With DD-RSH-CAM, we obtain for a potassium atom occupying a gallium lattice site in ordered Ga$_{0.125}$Al$_{0.875}$N in Cm, No. 8 (atomically ordered alloy) a zero-phonon energy for electron capture at a centre of charge -1 of 3.13 eV, a Franck-Condon shift d$_{FC}$ for capture of an electron by a center of charge -1 of 0.96 eV, an average phonon energy for electron capture in charge state -1 of 74 meV, a lower limit of the Huang-Rhys parameter for electron capture at q = -1 of 13.0, a classical barrier for nonradiative electron capture in the -1 charge state of 1.24 eV and a vertical emission energy for radiative electron capture by the -1 state of 2.18 eV.

Calculations on Ge on Mg's site in MgZn3Se4 in P-43m (an ordered alloy) with HSE06 (remark: a charge may not be stable) yield a zero-phonon energy for electron capture at a centre of charge +2 of 1.32 eV, a Franck-Condon shift d$_{FC}$ for capture of an electron by a center of charge +2 of 0.64 eV, an average phonon energy for electron capture in charge state +2 of 24 meV, a lower limit of the Huang-Rhys parameter for electron capture at q = +2 of 26.3, a classical barrier for nonradiative electron capture in the +2 charge state of 0.18 eV and a vertical emission energy for radiative electron capture by the +2 state of 0.68 eV.

Calculations on a bismuth atom occupying a beryllium lattice site in α-BeO with HSE06 yield a no-phonon line energy for hole trapping by the defect in charge state 0 of 6.22 eV, a reorganization energy for hole capture by the q = 0 defect of 1.40 eV, a mean phonon energy ħω for hole capture at q = 0 of 90 meV, a lower bound to the Huang-Rhys S factor for hole capture at a centre in charge state 0 of 15.5, a classical nonradiative hole-trapping barrier (defect charge 0 before capture) of 4.15 eV and a peak emission energy E$_{em}$ for hole capture at charge 0 (if radiative) of 4.82 eV.

Calculations on a tungsten atom occupying an aluminum lattice site in ordered Ga$_{0.875}$Al$_{0.125}$As in F$\bar{4}$3m, No. 216 (atomically ordered alloy) with HSE06 yield a no-phonon line energy for hole trapping by the defect in charge state 0 of 0.96 eV, a reorganization energy for hole capture by the q = 0 defect of 0.08 eV, a peak emission energy E$_{em}$ for hole capture at charge 0 (if radiative) of 0.88 eV and a PL FWHM (300 K, hole capture, initial charge 0) of 0.15 eV.